Calculated properties

[HSE] ordered Y3In0.75Al0.25 in P4/mmm, No. 123, Tl dopant on an In site (site 2 of 2), 1 in every 6 substituted: density of states within about 0.4 eV of the Fermi level = 1.076 states/eV per atom
[HSE] Ga3NP2 in Imm2, No. 44: volume = 17 Å³/atom
[sX-LDA] Ba3GeO in Pnma, No. 62, (100) slab, 11.3 Å slab: electron affinity = 2.0 eV
[GAM] PtCu3Al3 in R3m: density of states within about 0.4 eV of the Fermi level = 0.338 states/eV per atom
[r2SCAN+rVV10] ZrTeHI, Sb dopant on a Te site in a sheet, 1 in every 9 substituted: net spin moment of the cell = 1 μB, largest spin moment on one atom = 0.291 μB
[HSE] SrCa2Te3 in Immm, No. 71, (010) slab, 9.6 Å slab: surface energy = 0.3 J/m2
[PET-OMat-S (machine-learned potential)] ordered Sc2Ni3Si0.5Ge0.5 in P-3m1, No. 164: bulk modulus = 135 GPa
[GGA-PBEsol] ZrNb2N in P4/nmm, No. 129, (100) slab, 4.9 Å slab: density of states within about 0.2 eV of the Fermi level = 0.743 states/eV per atom
[r²SCAN] CsCl-type ruthenium monosilicide in Pm-3m, No. 221, Pt dopant on a Ru site, 1 in every 16 substituted (remark: doubtful): density of states within about 0.4 eV of the Fermi level = 0.312 states/eV per atom
[EV93] rock salt gallium(III) nitride in Fm-3m, No. 225, (110) slab, 4.5 Å slab (remark: doubtful): work function = 4.2 eV; vs experiment: GaN (P63mc): work function = 4.1 eV
[BEEF-vdW] IrRh5Al6 in C2/m, No. 12: density of states within about 0.4 eV of the Fermi level = 0.343 states/eV per atom
[GGA-PBEsol] Sc5CoGa4 in P4/mmm: bulk modulus = 91 GPa
[r²SCAN] GaAl2PSb2 in Imm2, No. 44: volume = 26 Å³/atom
[HSE] YRh2NiSi2 in Imma, neutral Y vacancy, 36-atom cell, from the pure elements (remark: doubtful: it includes the strain energy of another functional's geometry): defect formation energy = 3.9 eV
[GGA-PBEsol] Sc5Sb4S in Immm: calculated band gap = 0.0 eV
[PET-OMat-S (machine-learned potential)] Mg3Y3PtSi2 in P-62m, No. 189: elastic constant C44 = 63.05 GPa, Poisson's ratio (Hill average) = 0.223, longitudinal speed of sound in a polycrystal = 5.382 km/s, transverse speed of sound in a polycrystal = 3.213 km/s, elastic Debye temperature = 381.3 K
[rVV10] VMo2TaS8 in Pmm2, No. 25, Bi dopant on a Mo site (site 2 of 2), 1 in every 4 substituted: density of states within about 0.4 eV of the Fermi level = 0.481 states/eV per atom
[HSEsol] Co3Al3Si in R-3m, No. 166, Bi dopant on a Si site, 1 in every 4 substituted (remark: doubtful): net spin moment of the cell = 7.311 μB
[HSE] RhGaSe3, Zn dopant on a Ga site in a sheet, 1 in every 4 substituted: calculated widest gap near the Fermi level = 1.395 eV, calculated gap between filled and empty levels = 0.000 eV
[r²SCAN] Ga6AlN2P5 in Cm, Mg substituting for Ga (site 3 of 6), 1 in 12: calculated widest gap near the Fermi level = 1.010 eV, calculated gap between filled and empty levels = 0.000 eV
[HSE] La2CuIn7 in P4mm, No. 99, neutral In vacancy (site 2 of 5), periodic cell with 30 atoms: density of states within about 0.4 eV of the Fermi level = 0.307 states/eV per atom
[SOGGA] La3Bi2S in P-3m1, Se substituting for S, 1 in 4 (remark: doubtful: it includes the strain energy of another functional's geometry): substitution energy = 0.2 eV
[HISS] Pb3S2Se in Immm, No. 71: calculated band gap = 1.0 eV
[HSE] In3AlSb4 in C2/m: density of states within about 0.2 eV of the Fermi level = 0.509 states/eV per atom